amorphous HfO2 with 6.7 OH per 100 Å² of surface, tetrakis(tert-butoxo)hafnium adsorbed on a full inhibitor layer of acetylacetone (enol) (bound by Hacac + OH* → C5H7O2* + H2O; 3.3 per nm²), less one molecule per cell,, 1.19 nm² of surface per supercell; transition-state theory on r²SCAN+rVV10 (remark: not checked against measurements; crowded by its periodic images; one patch of a glass that a learned potential made; with estimated vibrations); Arrhenius E_des for intact molecular desorption at 250 °C: 0.81 eV; log10(A_des / s⁻¹) for molecular desorption at 250 °C: 20.8; 150 °C rate constant for desorption as the intact molecule, as log10(k/s⁻¹): 11.2; 250 °C rate constant for desorption as the intact molecule, as log10(k/s⁻¹): 13.0
a-Si3N4 with 4.3 NH2/nm² and 4.3 NH/nm², AlCl3 adsorbed, 1.16 nm² of surface per supercell; transition-state theory on HSE06-D3(BJ)//r²SCAN+rVV10 (remark: not checked against measurements; one patch of a glass that a learned potential made; the slab has a lower form); Arrhenius E_des for intact molecular desorption at 250 °C: 2.62 eV; 150 °C rate constant for desorption as the intact molecule, as log10(k/s⁻¹): -14.2; 250 °C rate constant for desorption as the intact molecule, as log10(k/s⁻¹): -8.2; 350 °C rate constant for desorption as the intact molecule, as log10(k/s⁻¹): -4.2; 450 °C rate constant for desorption as the intact molecule, as log10(k/s⁻¹): -1.3
amorphous SiO2 with 4.1 OH per 100 Å² of surface, MoCl5 adsorbed on a full inhibitor layer of 1,3-diisopropylimidazol-2-ylidene (bound by IiPr + H* → C9H17N2*; 0.7 per nm²), 1.45 nm² of surface per supercell; transition-state theory on HSE06-D3(BJ)//r²SCAN+rVV10 (remark: not checked against measurements; one patch of a glass that a learned potential made; the slab has a lower form; with estimated vibrations); Arrhenius E_des for intact molecular desorption at 400 °C: 2.36 eV; 250 °C rate constant for desorption as the intact molecule, as log10(k/s⁻¹): -3.7; 400 °C rate constant for desorption as the intact molecule, as log10(k/s⁻¹): 1.4; 550 °C rate constant for desorption as the intact molecule, as log10(k/s⁻¹): 4.6
bare tungsten(110), Mo(C6H6)2 adsorbed on a full inhibitor layer of (dimethylamino)trimethylsilane (bound by SiMe3(NMe2) → SiC5H14N* + ½ H2; 2.0 per nm²), 1.48 nm² of surface per supercell; transition-state theory on r²SCAN+rVV10 (remark: not checked against measurements; a structure isn't fully relaxed; it binds more strongly between the inhibitors; rates may be too high at low temperature; the adsorbed precursor has a lower state, perhaps behind a barrier; with estimated vibrations); Arrhenius E_des for intact molecular desorption at 250 °C: 0.42 eV; log10(A_des / s⁻¹) for molecular desorption at 250 °C: 16.4; 150 °C rate constant for desorption as the intact molecule, as log10(k/s⁻¹): 11.4; 250 °C rate constant for desorption as the intact molecule, as log10(k/s⁻¹): 12.4; 350 °C rate constant for desorption as the intact molecule, as log10(k/s⁻¹): 13.0
amorphous TiO2 with 4.1 OH per 100 Å² of surface, (cyclopentadienyl)trimethoxohafnium adsorbed, 1.46 nm² of surface per supercell; transition-state theory on HSE06-D3(BJ)//r²SCAN+rVV10 (remark: not checked against measurements; one patch of a glass that a learned potential made); Arrhenius E_des for intact molecular desorption at 250 °C: 2.10 eV; 150 °C rate constant for desorption as the intact molecule, as log10(k/s⁻¹): -1.2; 250 °C rate constant for desorption as the intact molecule, as log10(k/s⁻¹): 3.6; 350 °C rate constant for desorption as the intact molecule, as log10(k/s⁻¹): 6.8; 450 °C rate constant for desorption as the intact molecule, as log10(k/s⁻¹): 9.2
bare ruthenium(0001), 1-hexyne adsorbed, 1.01 nm² of surface per supercell; transition-state theory on rev-vdW-DF2//r²SCAN+rVV10 (remark: this method missed its lab check on desorption); Arrhenius E_des for intact molecular desorption at 250 °C: 3.34 eV; 150 °C rate constant for desorption as the intact molecule, as log10(k/s⁻¹): -20.8; 250 °C rate constant for desorption as the intact molecule, as log10(k/s⁻¹): -13.1; 350 °C rate constant for desorption as the intact molecule, as log10(k/s⁻¹): -8.0; 450 °C rate constant for desorption as the intact molecule, as log10(k/s⁻¹): -4.3
native copper oxide modeled as Cu2O(100) with 5.6 bridging OH nm⁻², MoCl5 adsorbed on a full inhibitor layer of bis(dimethylamino)dimethylsilane (bound by SiMe2(NMe2)2 + H* → SiC4H12N* + C2H7N; 1.4 per nm²), less one molecule per cell,, 1.43 nm² of surface per supercell; transition-state theory on HSE06-D3(BJ)//r²SCAN+rVV10 (remark: not checked against measurements; its electronic state is in doubt; with estimated vibrations); Arrhenius E_des for intact molecular desorption at 400 °C: 2.86 eV; 250 °C rate constant for desorption as the intact molecule, as log10(k/s⁻¹): -10.7; 400 °C rate constant for desorption as the intact molecule, as log10(k/s⁻¹): -4.5; 550 °C rate constant for desorption as the intact molecule, as log10(k/s⁻¹): -0.6
bare TiN(100) surface, thiophene adsorbed, 1.16 nm² of surface per supercell; transition-state theory on optB88-vdW//r²SCAN+rVV10 (remark: not checked against measurements); Arrhenius E_des for intact molecular desorption at 250 °C: 1.02 eV; 150 °C rate constant for desorption as the intact molecule, as log10(k/s⁻¹): 6.0; 250 °C rate constant for desorption as the intact molecule, as log10(k/s⁻¹): 8.4; 350 °C rate constant for desorption as the intact molecule, as log10(k/s⁻¹): 9.9; 450 °C rate constant for desorption as the intact molecule, as log10(k/s⁻¹): 11.0